Computed values

Formula & Space group & System & Functional & Mean distance to the nearest neighbour [Å] & Distance between the film's outermost nuclei [Å] & Shortest distance between two atoms [Å] \\
\hline
MgCd$_4$STe$_4$(010) surface & Cm & slab thickness = 4.6 Å & r2SCAN meta-GGA & 2.638 & 3.141 & 2.466 \\